Simulation summary

rVV10 gives the (100) surface of Ag2Al2SSe3 (C2) (16.3 Å film) an ionization potential of 6.27 eV.
HSE12s predicts that a (1 0 0) slab of Mo<sub>7</sub>V<sub>5</sub> (C2/m, #12) (19.4 Å thin film) has a density of states within about 0.2 eV of the Fermi level of 0.601 states/eV per atom.
HISS predicts that a (0 1 0) slab of BaSbAs (P2<sub>1</sub>/m, #11) (10.7 Å thin film) has a work function of 3.35 eV.
PBEsol predicts that a neutral Mo-on-V antisite in VMo3Ga2C2 (P3m1) (32-atom cell) has a density of states within about 0.4 eV of the Fermi level of 0.591 states/eV per atom.
PBEsol gives MoIrO<sub>5</sub> (Amm2, #38) a lattice constant a of 3.744 Å, a lattice constant b of 3.897 Å and a lattice constant c of 12.33 Å.
PBEsol predicts that Mn (R-3m, #166) has a lattice constant a of 2.454 Å, a lattice constant c of 17.82 Å, a density of 8.834 g/cm³, a mean distance to the nearest neighbour of 2.433 Å and a shortest distance between two atoms of 2.432 Å. In the lab, Mn (cubic) shows a density of 7473 kg/m³ (298 K).
PBEsol gives a neutral vacancy on the Lu sublattice in Sc<sub>2</sub>LuYO<sub>6</sub> (R3, #146) (simulation box of 40 atoms) a net spin moment of the cell of 3 μB and a largest spin moment on one atom of 0.433 μB.
r2SCAN gives a neutral Mo-on-Co antisite defect in Co<sub>3</sub>Mo<sub>4</sub> (Cmmm, #65) (simulation box of 28 atoms) a mean outward shift of the defect site's first shell of neighbours of 0.062 Å and a largest shift of a host atom of 0.085 Å.